DFT results

AlAsGa₂P₂ (space group P3m1, trigonal) by DFT-r2SCAN → cell volume per atom 21 Å³/atom
Sn2Ge5C (space group Pm) by PET-OMAD-S (machine-learned potential) → cell volume per atom 23 Å³/atom
ordered CdSe₀.₅Te₀.₅ (space group R3m, rhombohedral) by bond-order (force field) → cell volume per atom 31 Å³/atom
O₄TiW (space group Cmmm, orthorhombic) by DFT-PBE → cell volume per atom 11 Å³/atom
ZrTiO4 (space group Pmc21) by DFT-PBE → cell volume per atom 19 Å³/atom
HfO₅W (space group Pmc2₁, orthorhombic) by DFT-PBEsol → cell volume per atom 17 Å³/atom
orthorhombic dinickel germanide by DFT-PBEsol → cell volume per atom 11 Å³/atom
O₆Pb₂VY (space group Amm2, orthorhombic) by PET-OMat-S (machine-learned potential) → cell volume per atom 16 Å³/atom
tungsten digermanide (WGe₂) (space group I4/mmm, tetragonal) by DFT-PBEsol → cell volume per atom 15 Å³/atom
GaIn₂P₃ (space group Imm2, orthorhombic) by DFT (LDA) → cell volume per atom 23 Å³/atom
ordered Hf₀.₅Ti₀.₅O₂ (space group P2/c, monoclinic) by DFT-r2SCAN → cell volume per atom 13 Å³/atom
AsGaIn₂N₂ (space group P3m1, trigonal) by DFT-PBEsol → cell volume per atom 17 Å³/atom